According to r2SCAN+rVV10, an isolated slab with 6 metal-atom layers built from bulk ferroelectric Pca21 HfO2 in the (001) orientation (polar axis c, 1×2 cell, with 2 × (OH⁻ added on the positive face and H⁺ added on the negative face), doped with 2 N for O and 1 O vacancy per 52 Å² cell, dopants in the outermost cation layer at the polarization's negative face) (remark: this method missed its lab check; the doped film is only metastable with the dopants in the middle; includes a rearrangement of a face with the dopants in the middle) has a dopant E_seg vs. mid-film position (favorable if negative) of -1.053 eV per N.